First-principles data

optB86b-vdW gives Al3Ga2InAs4Sb2 in Cm (remark: doubtful: it includes the strain energy of another functional's geometry) a heat of formation of -0.25 eV/atom.